Computed values

Formula, Symmetry, Case, Method, Result
Ti3Mo2Pt (110), P4/mmm, 8.9 Å film, GGA-PBEsol, electronic DOS in a window of about ±0.2 eV centered on the Fermi energy 1.094 states/eV per atom
Hf2Co2In, -, "(100) film, about 7 Å thick (on the ordered crystal's own axes), with Ir for the outermost Co", HSEsol, electronic DOS in a window of about ±0.2 eV centered on the Fermi energy 0.521 states/eV per atom
LaY2In, I-4m2, "(100) surface, 7.1 Å film", r2SCAN+SOC, electronic DOS in a window of about ±0.2 eV centered on the Fermi energy 1.529 states/eV per atom
Zr2S3, C2/m, "(010) surface, 10.7 Å film", LDA, electronic DOS in a window of about ±0.2 eV centered on the Fermi energy 0.482 states/eV per atom
LaIrGe2, -, "(001) surface slab, about 9 Å thick, with Pt for the outermost Ir", optB86b-vdW, electronic DOS in a window of about ±0.2 eV centered on the Fermi energy 0.472 states/eV per atom
Zr6PdIn (100), I4/mmm, 8.8 Å film, WC, electronic DOS in a window of about ±0.2 eV centered on the Fermi energy 1.228 states/eV per atom
Mn2Ga2Sn (0001), P-3m1, 14.9 Å film, LDA, electronic DOS in a window of about ±0.2 eV centered on the Fermi energy 0.727 states/eV per atom; electron spin polarization in an energy window around EF -33.65 %; highest spin magnetic moment among all atomic sites 2.431 μB
LaPdSi, P63/mmc, "(11-20) surface, 6.3 Å film", MS-PBEl, electronic DOS in a window of about ±0.2 eV centered on the Fermi energy 1.000 states/eV per atom